Computed values

compound  system  method  remark  result
amorphous phase of In-Ga-Zn-O with 2:1:3 cation stoichiometry  Ga atom (bonded to 5 O; 2.70 Å from the defect) at an O vacancy (charge 0; the missing O was bonded to 3 In; nearest metals In at 1.9 Å, In at 2.0 Å, In at 2.6 Å, Ga at 2.7 Å and Ga at 3.2 Å)  HSE06 on r2SCAN geometries  such values missed their lab check; a learned potential made the glass  quadrupole interaction constant C_Q of the ⁷¹Ga nucleus 19.4 MHz
half-cell reaction [MoOF(OH)3(H2O)]⁻(aq) + H⁺(aq) + e⁻ ⇌ [MoF(OH)4(H2O)]⁻(aq)  -  PBE0-D3(BJ)/SMD//B3LYP-D4 with 12 explicit outer waters  the method's mean absolute error on like measurements is 0.19 V  standard reduction potential E° versus the standard hydrogen electrode -0.35 V
an adlayer of atomic P on Al/Cu-terminated η2-CuAl(001) (axes b < c < a)  1.23 nm² cell  rev-vdW-DF2  -  Φ at 4.9 adsorbates per nm² 5.09 eV; average Bader charge per adsorbate at a coverage of 4.9 nm⁻² -1.39 e
a single Co adatom on Mo(110) with Au in a quarter of its top layer  -  transition-state theory on RPBE with r2SCAN+rVV10's prefactor  not checked against measurements; functionals disagree on its spin; the added element's arrangement is assumed  per-path rate constant for hopping in the lowest-barrier direction at 25 °C 0.00029 s⁻¹; per-path rate constant for hopping in the lowest-barrier direction at 100 °C 0.47 s⁻¹; per-path rate constant for hopping in the lowest-barrier direction at 250 °C 2200 s⁻¹; per-path rate constant for hopping in the lowest-barrier direction at 400 °C 240000 s⁻¹